Simulation summary

crystal	space group	theory	result
Hg2SrCs3F9	P-3m1	r2SCAN shifted to the HSE06 gap	refractive index at long wavelengths 1.59; electronic permittivity 2.53; refractive index at 589 nm 1.61; birefringence at long wavelengths 0.005; birefringence at 589 nm 0.007; Abbe number 43
BaPb2Br6	P-31m	r2SCAN+rVV10 shifted to the HSE06 gap	refractive index at long wavelengths 1.99; electronic permittivity 3.96; refractive index at 589 nm 2.07; birefringence at long wavelengths 0.022; birefringence at 589 nm 0.025; Abbe number 18
RbCeMgTe3	Cmcm	r2SCAN+rVV10 shifted to the HSE06 gap	refractive index at long wavelengths 2.22; electronic permittivity 4.92; refractive index at 589 nm 2.33; birefringence at long wavelengths 0.104; birefringence at 589 nm 0.132; onset of direct absorption at 1 per μm 3.31 eV
YSrKCl6	P-31c	r2SCAN+rVV10 shifted to the HSE06 gap	refractive index at long wavelengths 1.63; electronic permittivity 2.65; refractive index at 589 nm 1.65; birefringence at long wavelengths 0.020; birefringence at 589 nm 0.021; Abbe number 44
Sr2CeCu2S5	C2/m	r2SCAN shifted to the HSE06 gap	refractive index at long wavelengths 2.65; electronic permittivity 7.00; refractive index at 589 nm 3.07; birefringence at long wavelengths 0.391; birefringence at 589 nm 0.672; onset of direct absorption at 1 per μm 1.55 eV
CoBiNaCl6	P-31c	r2SCAN+U+rVV10 shifted to the HSE06 gap	refractive index at long wavelengths 1.92; electronic permittivity 3.67; refractive index at 589 nm 1.97; birefringence at long wavelengths 0.069; birefringence at 589 nm 0.077; Abbe number 25
CoV2O6·2H2O	Pnma	r2SCAN+U shifted to the HSE06 gap	refractive index at long wavelengths 1.92; electronic permittivity 3.68; refractive index at 589 nm 2.00; birefringence at long wavelengths 0.235; birefringence at 589 nm 0.273; Abbe number 15
Ni2SrTl3F9	P-3m1	r2SCAN+U shifted to the HSE06 gap	refractive index at long wavelengths 1.77; electronic permittivity 3.12; refractive index at 589 nm 1.80; birefringence at long wavelengths 0.000; birefringence at 589 nm 0.000; Abbe number 35
PbCaSrCl6	P4_2nm	r2SCAN+rVV10 shifted to the HSE06 gap	refractive index at long wavelengths 1.76; electronic permittivity 3.09; refractive index at 589 nm 1.79; birefringence at long wavelengths 0.042; birefringence at 589 nm 0.044; Abbe number 30
AuCuRb2F8	Immm	r2SCAN shifted to the HSE06 gap	refractive index at long wavelengths 1.61; electronic permittivity 2.61; refractive index at 589 nm 1.65; birefringence at long wavelengths 0.249; birefringence at 589 nm 0.282; Abbe number 21
Bi2Pb2Se5	P-3m1	r2SCAN+rVV10 shifted to the HSE06 gap	refractive index at long wavelengths 4.09; electronic permittivity 16.8; refractive index at 589 nm 5.57; birefringence at long wavelengths 0.101; birefringence at 589 nm 0.879; onset of direct absorption at 1 per μm 1.35 eV
C7H8N2O2	P-1	r2SCAN+rVV10 shifted to the HSE06 gap	refractive index at long wavelengths 1.84; electronic permittivity 3.37; refractive index at 589 nm 1.94; birefringence at long wavelengths 0.737; birefringence at 589 nm 0.942; onset of direct absorption at 1 per μm 3.70 eV
Zr3Bi4Ba8O24	I4/mmm	r2SCAN shifted to the HSE06 gap	refractive index at long wavelengths 2.06; electronic permittivity 4.22; refractive index at 589 nm 2.11; birefringence at long wavelengths 0.005; birefringence at 589 nm 0.006; Abbe number 26
CsBiSnBr6	P312	r2SCAN shifted to the HSE06 gap with spin–orbit coupling	refractive index at long wavelengths 2.05; electronic permittivity 4.19; refractive index at 589 nm 2.19; birefringence at long wavelengths 0.011; birefringence at 589 nm 0.027; onset of direct absorption at 1 per μm 2.55 eV
C16H13BrO4	P-1	r2SCAN+rVV10 shifted to the HSE06 gap	refractive index at long wavelengths 1.81; electronic permittivity 3.28; refractive index at 589 nm 1.87; birefringence at long wavelengths 0.361; birefringence at 589 nm 0.431; Abbe number 18
K4Zn2GeSi	Amm2	r2SCAN shifted to the HSE06 gap	refractive index at long wavelengths 2.93; electronic permittivity 8.61; refractive index at 589 nm 4.32; birefringence at long wavelengths 0.545; birefringence at 589 nm 1.839; onset of direct absorption at 1 per μm 1.11 eV
C5H4BrNO	Pna2_1	r2SCAN+rVV10 shifted to the HSE06 gap	refractive index at long wavelengths 1.81; electronic permittivity 3.29; refractive index at 589 nm 1.87; birefringence at long wavelengths 0.287; birefringence at 589 nm 0.326; Abbe number 21
NbCu3TeSe3	R3m	r2SCAN shifted to the HSE06 gap	refractive index at long wavelengths 2.79; electronic permittivity 7.80; refractive index at 589 nm 3.17; birefringence at long wavelengths 0.070; birefringence at 589 nm 0.113; onset of direct absorption at 1 per μm 2.58 eV
PuPbBr6	C2/m	r2SCAN+rVV10 shifted to the HSE06 gap	refractive index at long wavelengths 2.15; electronic permittivity 4.62; refractive index at 589 nm 2.17; birefringence at long wavelengths 0.238; birefringence at 589 nm 0.230; onset of direct absorption at 1 per μm 1.56 eV
CuRb2Cl3F	Amm2	r2SCAN+rVV10 shifted to the HSE06 gap	refractive index at long wavelengths 1.61; electronic permittivity 2.59; refractive index at 589 nm 1.64; birefringence at long wavelengths 0.141; birefringence at 589 nm 0.173; Abbe number 22
BiHF10B2	P2_1/m	r2SCAN+rVV10 shifted to the HSE06 gap	refractive index at long wavelengths 1.50; electronic permittivity 2.24; refractive index at 589 nm 1.51; birefringence at long wavelengths 0.011; birefringence at 589 nm 0.012; Abbe number 65
SnThLi2Br8	P-1	r2SCAN+rVV10 shifted to the HSE06 gap	refractive index at long wavelengths 1.97; electronic permittivity 3.87; refractive index at 589 nm 2.04; birefringence at long wavelengths 0.106; birefringence at 589 nm 0.132; Abbe number 17
C10H10Cl4N4Zn	C2/c	r2SCAN+rVV10 shifted to the HSE06 gap	refractive index at long wavelengths 1.79; electronic permittivity 3.19; refractive index at 589 nm 1.83; birefringence at long wavelengths 0.296; birefringence at 589 nm 0.336; Abbe number 24
TcSrO3	Imma	r2SCAN shifted to the HSE06 gap	refractive index at long wavelengths 2.50; electronic permittivity 6.27; refractive index at 589 nm 2.73; birefringence at long wavelengths 0.017; birefringence at 589 nm 0.018; onset of direct absorption at 1 per μm 2.95 eV